Mo2S3Te (P-3m1), Se substituting for Te, 1 in 6 by r2SCAN+D3(BJ) -> lattice constant a 3.244 Å, lattice constant c 25.57 Å, mean distance from the doped site to its 3 nearest neighbours 2.516 Å, change in volume per atom -0.814 %
rhombohedral Al$_{2}$Ga$_{4}$PAs$_{5}$ (R3, #146), neutral gallium-on-phosphorus antisite defect, vs. pure elements, 48 atoms/cell by HSE06 (remark: doubtful: it includes the strain energy of another functional's geometry) -> formation energy 2.9 eV
tetragonal Mg$_{2}$YSnN (magnesium yttrium tin nitride) (P4/mmm, #123), neutral magnesium-on-tin antisite defect, vs. pure elements, 30 atoms/cell by r²SCAN -> formation energy 2.4 eV
rocksalt InN (Fm$\bar{3}$m, #225) by r²SCAN -> shear modulus (Hill average) 109.4 GPa, Young's modulus (Hill average) 274.4 GPa, elastic constant C11 293.6 GPa, elastic constant C12 132.2 GPa, elastic constant C44 134.1 GPa, Poisson's ratio (Hill average) 0.254
orthorhombic TaTi$_{3}$Nb$_{10}$Pd$_{2}$ intermetallic (Pmmm, #47) by r²SCAN -> volume 17 Å³ per atom
monoclinic Hf$_{2}$Se$_{3}$Te (C2/m, #12), neutral selenium vacancy (site 1 of 3), periodic cell with 24 atoms by r2SCAN+D3(BJ) -> density of states within about 0.4 eV of the Fermi level 0.319 states/eV per atom
trigonal SrH$_{2}$S$_{2}$ (P$\bar{3}$m1, #164), neutral strontium vacancy, periodic cell with 45 atoms by r2SCANh (remark: doubtful: the result may have an error that comes from the set-up or the analysis) -> largest spin moment on one atom 0.063 μB
rhombohedral BeCdZn$_{2}$S$_{4}$ (beryllium cadmium zinc sulfide) (R3m, #160), neutral cadmium-on-zinc antisite defect (site 2 of 2), vs. pure elements, 32 atoms/cell by r2SCAN+rVV10 -> formation energy 0.7 eV
HfTiO4 (Pnc2), neutral Ti interstitial, 24-atom cell by vdW-DF (remark: doubtful: the moment doesn't fit the electron count, so bands are partly filled on this k-mesh) -> net spin moment of the cell 0.608 μB, largest spin moment on one atom 0.423 μB
cubic MoO$_{2}$ (molybdenum oxide) (Fm$\bar{3}$m, #225), fluorine incorporated on the oxygen sublattice, substitution level 1/32 by HSE06 -> theoretical widest gap near the Fermi level 2.342 eV, theoretical gap between filled and empty levels 0.000 eV, net spin moment of the cell 31 μB, largest spin moment on one atom 1.790 μB
monoclinic Pb$_{4}$SnSe$_{5}$S (C2/m, #12) by r²SCAN -> density 7.130 g/cm³, mean distance to the nearest neighbour 2.814 Å, lattice constant a 13.11 Å, lattice constant b 6.047 Å, lattice constant c 8.552 Å, β of the conventional cell 109.3 °
trigonal Sr$_{3}$SSe$_{2}$ (P$\bar{3}$m1, #164), (11$\bar{2}$0) surface plane, 6.5 Å thick film by HSE06 -> electron affinity 2.3 eV